When a two-dimensional crystal of monoclinic RhTeBr (space group C2/m) (3-layer) is calculated with r2SCAN+D3(BJ)-ATM, the electron affinity is 4.46 eV.

When the hexagonal MnFe2Ni (11-20) surface (space group P-6m2) (film thickness 3.7 Å) is calculated with DFT-PBEsol, the N(E) within ~0.2 eV of E_F is 1.251 states/eV per atom and the degree of spin polarisation around E_F is -28.97 %.

When a neutral missing Al atom (VAl) in tetragonal Ti2Al (space group I4/mmm) (supercell size: 27 atoms, chemical potential limit: Ti-rich) is calculated with DFT-r2SCAN, the formation energy is 1.14 eV.

We ran DFT-r2SCAN on trigonal SrMn2F6 (space group P-31m) and found that its total magnetic moment per atom is 1.11 μB per atom.

We ran DFT-r2SCAN on a substitutional Si impurity at the O site (SiO) (3-fold site) in lakargiite (CaZrO3) (1 out of 24) and found that its total spin magnetic moment of the cell is 2 μ_B.

We ran mBEEF on a substitutional Ir impurity at the Co site (IrCo) in cubic Nb3Co (space group Pm-3n) (1 out of 8) and found that its N(E) within ~0.4 eV of E_F is 0.949 states/eV per atom.

We ran PET-OMat-S (machine-learned potential) on monoclinic K2CdGeSe3S (space group Cm) and found that its transverse sound velocity v_t of the polycrystalline aggregate is 1.613 km s⁻¹ and its Debye temperature from elastic constants is 175.5 K.

We ran DFT-r2SCAN on a substitutional In impurity at the Al site (InAl) (next to 3 Ga, 2 Ge and 5 W) in monoclinic W3GaAl3Ge2 (space group C2) (1 out of 9) and found that its unit-cell edge length a is 4.858 Å, its lattice constant b is 8.416 Å, its lattice parameter c is 6.708 Å, its mean distance between the dopant and its 10 nearest neighbours is 2.803 Å and its atomic volume change ΔΩ/Ω_0 is 1.811 %.